Calculated properties

| Formula | Space group | Case | Theory | Enthalpy relative to the R3c phase [meV/atom] |
|---|---|---|---|---|
| MgPbO₃ | Pnma | 5 GPa | DFT (r2SCAN) | 110.5 |